Simulation summary

When β-cristobalite SiO2 in I-42d is calculated with mBJ, the strong-absorption onset (α = 10 μm⁻¹) is 10.73 eV, the optical reflectivity at a wavelength of 589 nm is 2.277 %, the real part of the complex refractive index at 589 nm is 1.355, the 589 nm extinction coefficient is 0.000, the real part of the complex refractive index at 193 nm is 1.408 and the 193 nm extinction coefficient is 0.000. Measurements on SiO2 (amorphous) find a refractive index of 1.46 (glass).

We ran r2SCAN meta-GGA on ZnCu4NiSe8 in R3m and found that its near-Fermi-level density of states (DOS, window half-width ≈ 0.4 eV) is 0.737 states/eV per atom and its energy relative to the composition-weighted average of Zn5NiSe8 and Cu5NiSe8 in their F-43m forms is 3.666 meV atom⁻¹.

We ran DFT (PBEsol) on potassium replacing barium (K_Ba) in Ba2Au4AgZn3 in C222 (1 in 6) and found that its energy of substitution is 1.5 eV.

When the (110) facet of Ti4Mo in I4/m (10.1 Å film) is calculated with r2SCAN+D3(BJ)-ATM, the near-Fermi-level density of states (DOS, window half-width ≈ 0.2 eV) is 1.366 states/eV per atom.